Computed values

hexagonal La$_3$MnGa$_3$Ge$_2$ (space group P$\bar{6}$2m)
functional: PBEsol
remark: not the ground state; without LO-TO splitting
highest zone-center phonon: 198 cm-1

trigonal SnGeSiO$_6$ (space group P312)
functional: PBEsol
remark: without LO-TO splitting
highest zone-center phonon: 756 cm-1

tetragonal TiIrO$_4$ (space group I4$_1$md)
functional: SevenNet-0 (machine-learned potential)
remark: without LO-TO splitting
highest zone-center phonon: 689 cm-1

TaNb11 (space group Immm)
functional: MACE-MPA-0 (machine-learned potential)
remark: doubtful: it relaxed to a cell whose proportions differ from the given one's by over 8%; without LO-TO splitting
highest zone-center phonon: 206 cm-1

MgPdGa (space group P-62m)
functional: PET-OMAD-S (machine-learned potential)
remark: without LO-TO splitting
highest zone-center phonon: 266 cm-1

TaNbWRu (space group F-43m)
functional: PBEsol
remark: without LO-TO splitting
highest zone-center phonon: 208 cm-1

tetragonal Sr$_2$CuO$_2$ClBr (space group I4mm)
functional: PBEsol
remark: without LO-TO splitting
highest zone-center phonon: 512 cm-1

tetragonal LaPt$_2$SnP (space group P4/nmm)
functional: PET-OMat-S (machine-learned potential)
remark: without LO-TO splitting
highest zone-center phonon: 301 cm-1